First-principles data

Task: estimate the DFT-r2SCAN result for F incorporated on the O sublattice adjacent to a N interstitial (F_{O}–N_{i}) in monoclinic hafnium oxide (space group P21/c) (charge 0, on the O site with 3 Hf at 2.04 to 2.14 Å).
Answer: Bader effective charge of an individual O atom at a distance of 3.0 Å from the defect center -1.36 e, Bader effective charge of an individual O atom at a distance of 3.1 Å from the defect center -1.28 e, Bader effective charge of an individual O atom at a distance of 3.2 Å from the defect center -1.28 e, Bader effective charge of an individual Hf atom at a distance of 3.6 Å from the defect center 2.65 e, average partial charge from Bader analysis of 2 oxygen atoms 3.8 Å away from the defect center -1.33 e and Bader effective charge of an individual O atom at a distance of 4.2 Å from the defect center -1.28 e

Q: What does r2SCAN on r2SCAN+rVV10 geometries give for a surface O atom (bonded to Si, and to In of the adsorbate; 0.3 Å below the adsorbate-free surface's top heavy atom) beside reacted InMe2(OiPr) (turned into C5H14InO (with H from the slab, on O)) on α-cristobalite SiO2(101) with 4.9 single silanols per nm² (coverage 0.61 per nm²) (remark: other products may be lower)?
A: The initial-state Bader charge of O (no core hole) is -1.52 e and the O Bader charge (core-hole state, incl. hole charge) is -0.86 e.

Task: estimate the r2SCAN on r2SCAN+rVV10 geometries result for a surface O atom (bonded to H and Al, and to Si of the adsorbate; donating an H bond to O; 0.3 Å above the adsorbate-free surface's top heavy atom) beside intact adsorbed SiCl2 on hydroxylated α-Al2O3(0001) surface with 15.3 bridging OH groups per nm² (coverage 0.73 per nm²).
Answer: initial-state Bader charge of O (no core hole) -1.58 e and O Bader charge (core-hole state, incl. hole charge) -0.98 e

Task: estimate the r2SCAN on r2SCAN+rVV10 geometries result for a surface O atom (bonded to Ga and In, and to Zn of the adsorbate; 1.1 Å below the adsorbate-free surface's top heavy atom; one of 2 alike) beside reacted ZnMe2 (split into CH3Zn (on O) and CH3 (on In)) on bare amorphous InGaZnO4 (coverage 0.86 per nm²) (remark: one small patch, and a learned potential made the glass; other products may be lower).
Answer: initial-state Bader charge of O (no core hole) -1.27 e and O Bader charge (core-hole state, incl. hole charge) -0.78 e